First-principles data

Q: What does r2SCAN meta-GGA give for CsSr2LaMg8Al8N16(310) [I4/m, No. 87]?
A: The γ_surf is 1.2 J m-2.

Task: estimate the HSE06 hybrid DFT result for LiMgAl3Si9O24 [R3].
Answer: calculated minimum direct energy gap 6.06 eV

Task: estimate the r2SCAN meta-GGA result for MgAl2SnAs4 (magnesium aluminum tin arsenide) [I-4, No. 82].
Answer: bulk modulus 64 GPa

Task: estimate the r2SCAN meta-GGA result for ScZr2N [P-3m1].
Answer: bulk modulus 113 GPa

Q: What does HSE06 with spin-orbit coupling where it matters, averaged at 300 K, over all directions give for CdAl2P4H4 [I-4, No. 82] (carriers: holes)?
A: The direction-averaged hole mass from HSE06 is 0.94 mₑ.

Task: estimate the r²SCAN+rVV10 result for MnAt2 [P-3m1].
Answer: volume per atom 36 Å³ per atom

Q: What does r²SCAN+rVV10 give for CaCuSbS3 [Pmn21]?
A: The magnetization M is 0.0 μB/atom.

Task: estimate the r²SCAN+rVV10 result for LiCa2YMg2S6 [C2/m, No. 12].
Answer: calculated minimum direct energy gap 3.29 eV

Task: estimate the HSE06 hybrid DFT result for α-PbO2-type MgF2.
Answer: calculated minimum direct energy gap 9.66 eV
Experimentally, MgF2 (P42/mnm) has an optical gap of 11.8 eV (single crystal, approximate one-photon absorption edge).

Task: estimate the r2SCAN meta-GGA result for L12 Pt3In(221) [Pm-3m, No. 221].
Answer: WF 4.8 eV

Q: What does r2SCAN meta-GGA give for Mn3B4 (manganese boride) [Immm, No. 71]?
A: The D_calc is 6.07 g/cm³, the E_hull (compound itself excluded from the hull) is 20 meV per atom, the energy of cohesion is 5.31 eV per atom and the DOS(EF) is 0.26 per eV per atom.
When it is measured, the density is 5.9 g/cm³ (Ta3B4 type, directly measured, not X-ray, direct density measurement).

Task: estimate the r2SCAN meta-GGA result for Sr10Ca2Ga4Al10O32Te [I-4, No. 82].
Answer: D_calc 3.76 g/cm³, E_hull (compound itself excluded from the hull) 16 meV per atom and energy of cohesion 5.80 eV per atom

Task: estimate the r2SCAN meta-GGA result for LaY3Ge3 (lanthanum yttrium germanide) [R3c, No. 161].
Answer: magnetization M 0.0 μB/atom

Q: What does r²SCAN+rVV10 give for a neutral v_Bi center in NaBiS2 (sodium bismuth sulfide) [Fd-3m, No. 227]?
A: The change in total cell magnetization due to one vacancy is 1 μB.

Task: estimate the DD-r²SCANH with spin-orbit coupling result for CdZnIn4Se4S4 [P-4, No. 81].
Answer: Eg^dir − Eg (DD-r2SCANH) 0.00 eV

Q: What does r²SCAN+U give for CrV3MoO12 [C2]?
A: The E_form is -2.2 eV per atom.